Compound; Symmetry; Case; Method; Remark; Result
zinc blende ZnS; -; sulfur antisite on the zinc site, charge 0, atom: S with 3 Zn at 2.25 Å, 3.2 Å from the defect; r2SCAN; -; "Bader charge of S (ground state) -0.92 e; change in the Bader charge of S (from the perfect crystal) 0.02 e"
non-passivated (11-20) surface of 4H-SiC; -; S atom (bonded to H and C, and to Si of the surface) of intact adsorbed EtSH, θ = 0.93 nm⁻²; r2SCAN on r2SCAN+rVV10 geometries; at best metastable, as a reacted form is lower; "Bader charge of S (ground state) -0.08 e; Bader charge of S (with the core hole, counting its charge) -0.17 e; adsorbate's gain of Bader electrons with the core hole (which overstates the charge transfer) 0.34"
Ta2N; P-31m; S trapped at a vacancy of N, the lowest of the inequivalent N sites, S next to 6 Ta; r2SCAN; -; "Bader charge of S -1.64 e; Bader volume of S 15.2 Å³"
hydroxylated hexagonal La2O3(0001), with 10.0 OH per nm²; -; "S atom (in SH; bonded to H, and to 2 La of the surface; accepting an H bond from O) of the adsorbed product of the step OH* + H2S → SH* + H2O, coverage 0.83 per nm²"; r2SCAN on r2SCAN+rVV10 geometries; "one of several forms of this termination; the surface is metastable, as it has a lower form; the product may have lower forms"; Bader charge of S (ground state) -0.59 e
(-111)-oriented monoclinic ZrO2 after surface hydroxylation (4.5 × 10¹⁴ OH/cm² in bridging sites); -; "S atom (bonded to H and C, and to Zr of the surface; donating an H bond to O) of intact adsorbed MeSH, θ = 0.75 nm⁻²"; r2SCAN on r2SCAN+rVV10 geometries; at best metastable, as a reacted form is lower; "Bader charge of S (ground state) -0.07 e; Bader charge of S (with the core hole, counting its charge) -0.08 e; adsorbate's gain of Bader electrons with the core hole (which overstates the charge transfer) 0.18"